DFT results

r2SCAN+rVV10 run on layered hexagonal (held flat) AlN with Ga on 4.17% of the cation sites and Lu on 4.17% of the cation sites, stress-free, one quasi-random Al44Ga2Lu2N48 cell finished: effective coordination number of Al = 4.6, d_mean(Al), bond length = 1.950 Å, effective coordination number of Ga = 4.7, d_mean(Ga), bond length = 2.004 Å, effective coordination number of Lu = 4.9, d_mean(Lu), bond length = 2.147 Å
r2SCAN+rVV10 run on layered hexagonal AlN (layers constrained to be planar) doped with 6.25% Mg on the cation sublattice and charge-compensated by 2.08% vacancies on the N sublattice, 0 GPa, Al45Mg3N47 quasirandom supercell, single configuration finished: effective coordination number of Al = 4.6, d_mean(Al), bond length = 1.944 Å, effective coordination number of Mg = 4.4, d_mean(Mg), bond length = 2.047 Å, effective coordination number of N = 4.7, d_mean(N), bond length = 1.948 Å
r2SCAN+rVV10 run on zinc blende Al0.67Sc0.33N with As on 8.33% of the anion sites, stress-free, one quasi-random Al32Sc16N44As4 cell finished: effective coordination number of Al = 3.6, d_mean(Al), bond length = 1.914 Å, effective coordination number of Sc = 3.9, d_mean(Sc), bond length = 2.100 Å, effective coordination number of N = 3.7, d_mean(N), bond length = 1.955 Å
r2SCAN+rVV10 run on (Mg, Hf)-codoped Al0.67Sc0.33N in the rocksalt structure (4.17% and 4.17% of cation sites, respectively), 0 GPa, Al28Sc16Hf2Mg2N48 quasirandom supercell, single configuration finished: effective coordination number of Al = 5.8, d_mean(Al), bond length = 2.080 Å, effective coordination number of Sc = 5.9, d_mean(Sc), bond length = 2.170 Å, effective coordination number of Mg = 5.8, d_mean(Mg), bond length = 2.177 Å